First-principles data

DFT (PBEsol) predicts that Ge substituting for B in Ga5BAs6 in P3m1 (1 in 4) (remark: doubtful: the moment doesn't fit the electron count, so bands are partly filled on this k-mesh) has a total magnetic moment per cell of 0.555 μB and a maximum site-projected spin moment of 0.054 μB.

hybrid DFT (HSE06) predicts that Ga₄Al₂As₅Sb in Pm has a calculated maximum gap around the Fermi energy of 1.115 eV and a calculated E_LUMO − E_HOMO of 1.115 eV.

DFT (r2SCAN) predicts that the (010) surface of TaPtAl2 in Pmc21 (11.3 Å film) has a density of states within about 0.2 eV of the Fermi energy of 0.682 states/eV per atom.

LAK predicts that the (001) surface plane of Al₄GeO₈ in C2/m (15.2 Å thin film) has a valence band maximum below the vacuum level of 6.90 eV.

DFT (PBEsol) predicts that the (11-20) surface plane of SnGe₂SeTe₂ in P3m1 (8.4 Å thin film) has a valence band maximum below the vacuum level of 4.85 eV.

MACE-MPA-0 (machine-learned potential) gives the (11-20) surface plane of LiNbO3-type lithium metatantalate (7.7 Å thin film) an E_surf of 1.22 J/m2.

DFT (PBEsol) predicts that chlorine incorporated on the phosphorus sublattice (site 1 of 2) in Mn₆Ni₁₆P₇ in Fm-3m (1/7 substitution) has a substitutional energy of 4.04 eV.

DFT (PBEsol) predicts that the (110) surface plane of Ir₄ZnAlB₄ in C2/m (5.7 Å thin film) has a density of states within about 0.2 eV of the Fermi energy of 0.608 states/eV per atom.

DFT (PBE) gives Hf₂SnGeO₈ in Immm a m_h* (harmonic average over directions) of 1.726 m_0, a G_Hill of 98.76 GPa, an E_Hill of 253.6 GPa, a maximum phonon frequency at Γ (simulation cell) of 759.1 1/cm, a mixing enthalpy with respect to Cmmm HfSnO₄ and Cmmm HfGeO₄ of 4.354 meV/atom and a ν_H of 0.284.

DFT (PBE) predicts that Sr₄SeS₃ in Pm-3m has an incompressibility of 47 GPa.

DFT (PBE) predicts that TaNbN in P4/nmm has a lattice constant a of 3.150 Å, a cell length c of 7.987 Å, a mass per unit volume of 12.06 g/cm³, an average nearest-neighbor distance of 2.228 Å and a shortest nearest-neighbor distance of 2.228 Å.

DFT (LDA) gives a neutral Se vacancy (next to 3 Sn) in NbSnSe4 in P-3m1 (24-atom cell, from the pure elements) (remark: doubtful: it includes the strain energy of another functional's geometry) an E_form of 1.35 eV.